{"formula": "ordered Hf0.5Zr0.5O2", "sg": "Pc", "case": "La replacing Hf adjacent to an O monovacancy, polar orthorhombic phase, Hf and Zr in alternate (001) planes, charge +2, spin 1/2, on the O site with 2 Hf and 1 Zr at a mean 2.11 Å, about C1 symmetry", "xc": "PBEsol on HSE06 geometries", "remark": "the defect's images may have set the spin's place", "spin population summed over all Hf atoms [electrons]": -0.02, "spin population summed over all La atoms [electrons]": 0.01, "spin population summed over all O atoms [electrons]": 1.02, "spin population summed over all Zr atoms [electrons]": -0.01}
{"formula": "orthorhombic HfO2", "sg": "Pca2_1", "case": "Zr replacing Hf adjacent to Zr replacing Hf, charge -1, spin 1/2, about C1 symmetry", "xc": "HSE06", "remark": "the electron may be partly the host's own", "spin population summed over all Hf atoms [electrons]": 0.09, "spin population summed over all O atoms [electrons]": 0.31, "spin population summed over all Zr atoms [electrons]": 0.60}
{"formula": "zircon-type HfSiO4", "case": "P replacing Si adjacent to a Si antisite on the Hf site, charge 0, spin 1/2, about C1 symmetry", "xc": "DD-PBE0 on HSE06 geometries", "spin population summed over all Hf atoms [electrons]": 0.01, "spin population summed over all O atoms [electrons]": 0.36, "spin population summed over all P atoms [electrons]": 0.00, "spin population summed over all Si atoms [electrons]": 0.63}
{"formula": "cubic Y2O3", "sg": "Ia-3", "case": "Hf on Y's site next to N on O's site, charge +1, spin 1/2, on the Y site with 6 O at a mean 2.28 Å, about C1 symmetry", "xc": "r2SCAN on HSE06 geometries", "spin population summed over all Hf atoms [electrons]": -0.02, "spin population summed over all N atoms [electrons]": 0.83, "spin population summed over all O atoms [electrons]": 0.16, "spin population summed over all Y atoms [electrons]": 0.03}
{"formula": "low quartz (SiO2)", "case": "Hf replacing Si adjacent to P replacing Si, charge 0, spin 1/2, about C1 symmetry", "xc": "r2SCAN on HSE06 geometries", "remark": "this charge is never the stable one", "spin population summed over all Hf atoms [electrons]": 0.00, "spin population summed over all O atoms [electrons]": 0.42, "spin population summed over all P atoms [electrons]": 0.55, "spin population summed over all Si atoms [electrons]": 0.03}